Computed values

| Formula | Space group | System | Functional | Result |
|---|---|---|---|---|
| Rb2Ir3O8 | C2/m | - | r2SCAN meta-GGA | cell volume per atom 16.1 Å3/atom |
| Mo2SiO6 | Pbcn | non-spin-polarized | r2SCAN meta-GGA | E_form -2.31 eV/atom |
| Cs2Cu4TiMoTe4Se4 | C2 | (001) surface | r2SCAN meta-GGA | surface formation energy 0.16 J m-2 |
| InScS2 | R-3m | - | r2SCAN+rVV10 | incompressibility 55 GPa |